Simulation summary

monoclinic hafnium(IV) oxide, Ca-W pair (Ca_Hf–W_Hf), charge +1, spin 1/2, about C1 symmetry, nucleus: O with 3 Hf at 2.04 to 2.16 Å, 2.61 Å from the atom with the most spin | r²SCAN on HSE06 geometries (remark: this charge is never the stable one) | CQ(¹⁷O): -2.01 MHz | ∫(ρ↑ − ρ↓) dV over the atom's Voronoi cell: 0.121 electrons